Al3BN4 (space group Cm)
functional: r2SCAN shifted to the HSE06 gap
refractive index at 589 nm at 28° to the c axis: 2.07
refractive index n along [010] at λ = 589 nm: 2.09
real part of the refractive index at 589 nm with the electric field 56° off the a axis: 2.10

C$_{14}$H$_{12}$CoN$_{4}$ (space group C2/c, monoclinic)
functional: r2SCAN+rVV10 shifted to the HSE06 gap
refractive index n along [010] at λ = 589 nm: 1.54
refractive index along the c axis at 589 nm: 1.79
refractive index n$_{a}$ at 589 nm: 1.97

NaBaIF2 (space group P4mm)
functional: r2SCAN+rVV10 shifted to the HSE06 gap
refractive index at 589 nm (E ⊥ c): 1.69
refractive index along the c axis at 589 nm: 1.65

K$_{3}$ScNp$_{2}$Te$_{6}$ (space group C2/m, monoclinic)
functional: r2SCAN+rVV10 shifted to the HSE06 gap
refractive index at 589 nm approximately along c*: 2.67
real part of the refractive index at 589 nm with the electric field 27° off the a axis: 3.28
real part of the refractive index at 589 nm with the electric field 27° off the b axis: 3.75

yttrium monoxide (space group P-3m1, trigonal)
functional: r2SCAN+rVV10 shifted to the HSE06 gap
refractive index at 589 nm (E ⊥ c): 2.67
refractive index along the c axis at 589 nm: 2.84

CoSb(PO4)2 (space group P-1)
functional: r2SCAN+U shifted to the HSE06 gap
real part of the refractive index at 589 nm with the electric field 38° off the a axis: 1.79
refractive index at 589 nm at 13° to the c axis: 1.84
real part of the refractive index at 589 nm with the electric field 43° off the b axis: 1.84

FrRbSeO$_{3}$ (space group P-3m1, trigonal)
functional: r2SCAN shifted to the HSE06 gap
refractive index at 589 nm (E ⊥ c): 1.75
refractive index along the c axis at 589 nm: 1.66

K$_{4}$Ba$_{2}$SnP$_{4}$ (space group Cc, monoclinic)
functional: r2SCAN+rVV10 shifted to the HSE06 gap
real part of the refractive index at 589 nm with the electric field 7° off the a axis: 2.82
refractive index at 589 nm approximately along c*: 2.91
refractive index n along [010] at λ = 589 nm: 2.93

GaSnIrS$_{2}$ (space group Cm, monoclinic)
functional: r2SCAN shifted to the HSE06 gap
refractive index at 589 nm approximately along c*: 3.65
real part of the refractive index at 589 nm with the electric field 5° off the a axis: 3.87
refractive index n along [010] at λ = 589 nm: 3.96

BaUHfS$_{6}$ (space group P-31c, trigonal)
functional: r2SCAN shifted to the HSE06 gap + spin-orbit coupling
refractive index at 589 nm (E ⊥ c): 2.93
refractive index along the c axis at 589 nm: 2.63

InSn$_{4}$As$_{5}$ (space group R3m, rhombohedral)
functional: r2SCAN+rVV10 shifted to the HSE06 gap
refractive index at 589 nm (E ⊥ c): 3.88
refractive index along the c axis at 589 nm: 3.47

Ge4Te3S (space group P2/c)
functional: r2SCAN+rVV10 shifted to the HSE06 gap
real part of the refractive index at 589 nm with the electric field 29° off the a axis: 3.89
refractive index at 589 nm at 49° to the c axis: 4.21
refractive index n along [010] at λ = 589 nm: 4.71

Na3LiTh2Te6 (space group C2/m)
functional: r2SCAN+rVV10 shifted to the HSE06 gap
index of refraction at 589 nm for light polarized perpendicular to the ab-plane: 2.82
refractive index n along [010] at λ = 589 nm: 3.06
refractive index n$_{a}$ at 589 nm: 3.06

AcCoNbO$_{6}$ (space group C2, monoclinic)
functional: r2SCAN+U shifted to the HSE06 gap
refractive index at 589 nm at 19° to the c axis: 2.28
real part of the refractive index at 589 nm with the electric field 19° off the a axis: 2.43
refractive index n along [010] at λ = 589 nm: 2.47

Ca$_{2}$FeWO$_{6}$ (space group P1, triclinic)
functional: r2SCAN+U shifted to the HSE06 gap
real part of the refractive index at 589 nm with the electric field 43° off the b axis: 2.29
real part of the refractive index at 589 nm with the electric field 43° off the a axis: 2.39
n(589 nm, E nearly ⊥ ac): 2.49

Ag2GaBSe4 (space group I-4)
functional: r2SCAN shifted to the HSE06 gap
refractive index at 589 nm (E ⊥ c): 3.06
refractive index along the c axis at 589 nm: 3.03

Ag$_{2}$SeBr$_{8}$ (space group P-1, triclinic)
functional: r2SCAN+rVV10 shifted to the HSE06 gap
refractive index at 589 nm at 45° to the c axis: 2.74
real part of the refractive index at 589 nm with the electric field 41° off the b axis: 3.03
real part of the refractive index at 589 nm with the electric field 49° off the b axis: 4.96

Zn3Al4Cr2O12 (space group C2/m)
functional: r2SCAN+U shifted to the HSE06 gap
refractive index n along [010] at λ = 589 nm: 1.85
refractive index at 589 nm at 29° to the c axis: 1.86
real part of the refractive index at 589 nm with the electric field 54° off the a axis: 1.90

C31H26N2O4S2 (space group P1)
functional: r2SCAN+rVV10 shifted to the HSE06 gap
real part of the refractive index at 589 nm with the electric field 11° off the a axis: 0.83
refractive index at 589 nm approximately along c*: 2.22
real part of the refractive index at 589 nm with the electric field 10° off the b axis: 2.30

NaTlFeBr5 (space group C2/c)
functional: r2SCAN+U+rVV10 shifted to the HSE06 gap
real part of the refractive index at 589 nm with the electric field 27° off the a axis: 2.07
refractive index at 589 nm at 50° to the c axis: 2.11
refractive index n along [010] at λ = 589 nm: 2.18

Ba$_{4}$SbAsBr$_{2}$ (space group P2/m, monoclinic)
functional: r2SCAN+rVV10 shifted to the HSE06 gap
refractive index n along [010] at λ = 589 nm: 2.73
refractive index at 589 nm at 16° to the c axis: 2.82
real part of the refractive index at 589 nm with the electric field 36° off the a axis: 2.81

SrCr$_{3}$(P$_{2}$O$_{7}$)$_{2}$ (space group P2$_{1}$/c, monoclinic)
functional: r2SCAN+U shifted to the HSE06 gap
refractive index n along [010] at λ = 589 nm: 1.66
589 nm index of refraction with vibration direction approximately normal to (100): 1.67
refractive index at 589 nm at 8° to the c axis: 1.68

AgMo$_{3}$O$_{6}$(PO$_{4}$)$_{2}$ (space group P2$_{1}$/m, monoclinic)
functional: r2SCAN+U shifted to the HSE06 gap
refractive index n along [010] at λ = 589 nm: 2.20
real part of the refractive index at 589 nm with the electric field 42° off the a axis: 2.20
refractive index at 589 nm at 21° to the c axis: 2.59

lead(II) sulfide (space group Cmcm, orthorhombic)
functional: r2SCAN shifted to the HSE06 gap + spin-orbit coupling
refractive index n$_{a}$ at 589 nm: 4.65
refractive index n along [010] at λ = 589 nm: 3.96
refractive index along the c axis at 589 nm: 4.89
measured: PbS (Fm-3m): refractive index = 4.3 (at 632 nm, 298 K), refractive index = 4.29 (at 619.9 nm)